DFT results

We ran HSE06+D3 on SnIr2O7 in C2/c and found that its calculated band gap E$_g$ is 0.40 eV.
When monoclinic BaSrLa$_4$Re$_8$O$_{24}$ in Pm is calculated with HSE, the total magnetic moment per atom is 0.00 μB per atom.
When monoclinic Ni$_3$NbO$_6$ in P2$_1$/c is calculated with r²SCAN+U, the enthalpy of formation is -1.75 eV atom⁻¹.
When tetragonal Cs$_5$AuSn$_4$ in I$\bar{4}$ is calculated with r²SCAN, the enthalpy of formation is -0.37 eV atom⁻¹.
We ran r²SCAN+U on monoclinic Na$_2$CrF$_4$ in P2$_1$/c (remark: the magnetic order is undecided) and found that its maximum magnetic moment on an individual atom is 3.09 μ_B, its J$_s$ is 0.53 T and its min(E$_{non}$-FM) − E$_{FM}$ is 1 meV per magnetic atom.
We ran r²SCAN on Cu4Si3 in I4/mmm and found that its enthalpy of formation is 0.13 eV atom⁻¹.
When tetragonal Th$_3$Mo$_2$Os$_5$ in P4/mmm is calculated with r²SCAN, the total magnetic moment per atom is 0.00 μB per atom.
We ran G0W0 from r²SCAN on cubic Cs$_6$CdBr$_6$Cl$_2$ in Fm$\bar{3}$m and found that its calculated minimum direct gap minus fundamental gap from G0W0, excluding exciton binding is 0.04 eV.